DFT results

cubic Zr3Ag [Pm-3n] by r2SCAN → distance between nearest zirconium atoms 2.77 Å, Zr–Ag nearest-neighbor distance 3.10 Å
tetragonal ThSbSe [P4/nmm] by r2SCAN+rVV10 → mean imaginary dielectric constant ε₂ due to interband transitions at wavelengths of 800 to 2500 nm 11
monoclinic MnRuAs4 [P2/m] by r2SCAN → formation energy from the elements -0.33 eV/atom
BaSrCu4 [Immm] by r2SCAN → lightness in the CIE L*a*b* color space 76, redness (a*) 0.00, CIELAB b* (+ yellow, − blue) 2, chroma C* 2